First-principles data

Mo2RuNi in I4/mmm was studied in BLYP, where its DOS near E$_F$ (about ±0.2 eV) equals 0.614 states/eV per atom, its mean carrier speed at the Fermi energy equals 5.804 10⁵ m/s and its total energy with respect to the P4/mmm structure equals 10.41 meV per atom. Within DFT-r2SCAN, N$_3$NbVZr in P3m1 is found to have a DOS near E$_F$ (about ±0.2 eV) of 0.605 states/eV per atom. N$_5$Nb$_4$V in Amm2 was studied in DFT-PBEsol, where its DOS near E$_F$ (about ±0.2 eV) equals 0.147 states/eV per atom, its polycrystalline shear modulus in the Voigt-Reuss-Hill approximation equals 228.5 GPa, its modulus of elasticity (Hill average) equals 558.7 GPa, its Voigt-Reuss-Hill Poisson ratio ν$_{VRH}$ equals 0.223, its longitudinal sound velocity v$_l$ (polycrystalline) equals 8.944 km/s and its transverse sound velocity v$_t$ of the polycrystalline aggregate equals 5.343 km/s. Within DFT-HSE06, CMo$_2$NRu$_2$ in Pm is found to have a DOS near E$_F$ (about ±0.2 eV) of 0.275 states/eV per atom. In$_2$OSi in R$\bar{3}$m was studied in DFT-PBEsol (remark: doubtful), where its DOS near E$_F$ (about ±0.2 eV) equals 0.295 states/eV per atom. AgCu$_2$Pd$_3$ in P$\bar{3}$m1 (under +1.2% shear between [11$\bar{2}$0] and [0001]) was studied in DFT-HSE06, where its DOS near E$_F$ (about ±0.2 eV) equals 0.318 states/eV per atom, its strain energy equals 0.272 meV per atom and its τ equals 0.521 GPa. Within optB88-vdW, NbPtAl2 in P4/mmm is found to have a DOS near E$_F$ (about ±0.2 eV) of 0.440 states/eV per atom and a mean carrier speed at the Fermi energy of 4.499 10⁵ m/s. MnNi$_4$Pt in Cmmm (uniaxial [100] strain of +0.75%) was studied in HSE12s, where its DOS near E$_F$ (about ±0.2 eV) equals 0.236 states/eV per atom, its electron spin polarization in an energy window around E$_F$ equals -27.36 %, its maximum site-projected spin moment equals 4.463 Bohr magnetons, its strain energy equals 0.231 meV per atom and its uniaxial stress (tension positive) equals 0.778 GPa. MgPd5Se in P4/mmm (on the lattice of MgPd5Te) was studied in DFT-r2SCAN, where its DOS near E$_F$ (about ±0.2 eV) equals 0.326 states/eV per atom. CaCu in Cmcm (in the unit cell of SrCu) was studied in DFT-r2SCAN, where its DOS near E$_F$ (about ±0.2 eV) equals 0.544 states/eV per atom, its mean carrier speed at the Fermi energy equals 5.650 10⁵ m/s, its direction-averaged Drude plasma frequency equals 4.769 eV and its direction-averaged ρλ equals 15.40 10⁻¹⁶ Ω m². Within DFT-PBEsol, Au$_2$BInS$_4$ in I$\bar{4}$ is found to have a DOS near E$_F$ (about ±0.2 eV) of 0.052 states/eV per atom. Mg$_5$Zn in P$\bar{6}$m2 was studied in DFT-r2SCAN, where its DOS near E$_F$ (about ±0.2 eV) equals 0.353 states/eV per atom, its direction-averaged Drude plasma frequency equals 6.699 eV, its in-plane Drude plasma frequency equals 6.520 eV, its bare c-axis plasma frequency ω$_p$,c equals 7.045 eV, its direction-averaged ρλ equals 12.05 10⁻¹⁶ Ω m² and its (ρλ)_ab equals 12.46 10⁻¹⁶ Ω m². HfZn$_2$Zr$_3$ in P4mm (in the unit cell of HfZr$_3$Au$_2$) was studied in BEEF-vdW, where its DOS near E$_F$ (about ±0.2 eV) equals 1.020 states/eV per atom. Ta4Ga2CN in P-3m1 (on the lattice of Ta4Al2CN) was studied in vdW-DF3-opt1, where its DOS near E$_F$ (about ±0.2 eV) equals 0.321 states/eV per atom. CuV$_3$ in Cmmm (10 GPa) was studied in WC, where its DOS near E$_F$ (about ±0.2 eV) equals 0.870 states/eV per atom and its mean carrier speed at the Fermi energy equals 3.400 10⁵ m/s. Within vdW-DF-cx, Ti2TaAl5 in Pmmm is found to have a DOS near E$_F$ (about ±0.2 eV) of 0.411 states/eV per atom. NbTa$_2$W in F$\bar{4}$3m (in the unit cell of Ta$_2$WMo) was studied in TM, where its DOS near E$_F$ (about ±0.2 eV) equals 0.991 states/eV per atom and its mean carrier speed at the Fermi energy equals 6.432 10⁵ m/s. Within rev-vdW-DF2, TiSi in P4/mmm is found to have a DOS near E$_F$ (about ±0.2 eV) of 1.050 states/eV per atom. Within OFR2, B19 MoPt (uniaxial [001] strain of +1%) is found to have a DOS near E$_F$ (about ±0.2 eV) of 0.695 states/eV per atom, a mean carrier speed at the Fermi energy of 3.850 10⁵ m/s, a strain energy of 1.740 meV per atom and a uniaxial stress (tension positive) of 4.067 GPa. GaSr$_5$ in P4/mmm was studied in r2SCAN+D3(BJ), where its DOS near E$_F$ (about ±0.2 eV) equals 1.026 states/eV per atom. Si$_2$V in Cmcm was studied in r2SCAN+rVV10, where its DOS near E$_F$ (about ±0.2 eV) equals 0.453 states/eV per atom. Within SCAN, NiSiTi in P4/nmm (in the unit cell of ZrNiSi) (remark: doubtful: the cell isn't fully relaxed) is found to have a DOS near E$_F$ (about ±0.2 eV) of 0.577 states/eV per atom. CaCu$_4$Rh in F$\bar{4}$3m (in the unit cell of CaAgCu$_4$) was studied in MS2, where its DOS near E$_F$ (about ±0.2 eV) equals 0.426 states/eV per atom. Within r2SCAN+SOC, Al$_2$InP$_2$Sb in P3m1 is found to have a DOS near E$_F$ (about ±0.2 eV) of 0.087 states/eV per atom.